First-principles data

Compound; Space group; Case; Theory; Remark; ⁹¹Zr anisotropic hyperfine coupling constant b (A∥ = a + 2b) [MHz]
baddeleyite (zirconium oxide); -; point defect As_{O}, charge +2, spin 1/2, on the O site with 3 Zr at a mean 2.09 Å, about C1 symmetry, nucleus: Zr with 6 O at 2.03 to 2.34 Å and 1 As at 2.86 Å, 2.86 Å from the atom with the most spin; r²SCAN on HSE06 geometries; "this charge is never the stable one; the isotropic part lacks core polarization; in a test radical the isotropic part was over 25% off the all-electron value"; -10.1
hafnium zirconate; Pc; Al_{Hf}–Va_{O} center, polar orthorhombic phase, Hf and Zr in alternate (001) planes, charge 0, spin 1/2, on the O site with 2 Hf and 2 Zr at a mean 2.19 Å, about C1 symmetry, nucleus: Zr with 6 O at 2.04 to 2.28 Å, 3.45 Å from the atom with the most spin; r²SCAN on HSE06 geometries; "hardly checked against measurements for such a metal; the orbital term is left out, and may be large; the isotropic part lacks core polarization; in a test radical the isotropic part was over 25% off the all-electron value"; -8.02